Crystal & Space group & Method & Result \\
\hline
C12H12CoN8 & P21/c & r²SCAN+rVV10 & electron mass (along c) 11 m_e; electron mass (along b) 16 m_e \\
bismuth nickel scandium oxide BiNi2ScO6 & R3 & r²SCAN+U & electron mass (in the ab plane) 0.54 m_e; electron mass (along c) 0.65 m_e \\
claudetite (As2O3) & - & r²SCAN+rVV10 & electron mass (at 8° from c) 0.97 m_e; electron mass (along b) 1.0 m_e; electron mass (at 8° from the normal to the bc plane) 9.0 m_e \\
LaH2At & Pmmn & r²SCAN & electron mass (along c) 0.31 m_e; electron mass (along a) 0.71 m_e; electron mass (along b) 2.3 m_e \\
perovskite SrHfS3 & Pnma & r²SCAN & electron mass (along b) 0.35 m_e; electron mass (along a) 0.51 m_e; electron mass (along c) 0.58 m_e \\
Cs2TeBr4Cl2 & I4/mmm & r²SCAN+rVV10 & electron mass (in the ab plane) 0.42 m_e; electron mass (along c) 0.77 m_e \\
nickel chromium fluoride NiCrF6 & R-3 & r²SCAN+U & electron mass (in the ab plane) 16 m_e; electron mass (along c) 17 m_e \\
C4H32N2O20P4Zn & P-1 & r²SCAN+rVV10 & electron mass (at 20° from [1−1−1]) 0.64 m_e; electron mass (at 8° from [101]) 0.68 m_e; electron mass (at 5° from [110]) 0.94 m_e \\
thallium neptunium oxide Tl5NpO6 & C2/m & r²SCAN & electron mass (at 13° from the normal to the ab plane) 46 m_e \\
Cs2ReI5Br & I4mm & r²SCAN+rVV10 & electron mass (in the ab plane) 2.0 m_e; electron mass (along c) 1.0 m_e \\
radium magnesium fluoride Ra2MgF6 & I4/mmm & r²SCAN & electron mass (in the ab plane) 0.42 m_e; electron mass (along c) 0.44 m_e \\
SnV2(PO4)3 & C2 & r²SCAN+U & electron mass (along b) 8.9 m_e; electron mass (at 6° from the normal to the ab plane) 11 m_e \\
sodium lanthanum yttrium sulfide Na2LaYS4 & P2/m & r²SCAN & electron mass (at 8° from c) 0.56 m_e; electron mass (along b) 0.66 m_e; electron mass (at 8° from the normal to the bc plane) 0.85 m_e \\
lanthanum gold sulfide LaAuS2 & Pnnm & r²SCAN+rVV10 & electron mass (along b) 0.30 m_e; electron mass (along c) 0.49 m_e; electron mass (along a) 0.54 m_e \\
LiZn2F5 & Cmcm & r²SCAN & electron mass (along a) 0.52 m_e; electron mass (along c) 0.55 m_e; electron mass (along b) 0.58 m_e \\
NiAsF & P21 & r²SCAN & electron mass (along b) 0.93 m_e; electron mass (at 11° from the normal to the bc plane) 2.5 m_e; electron mass (at 11° from c) 5.9 m_e \\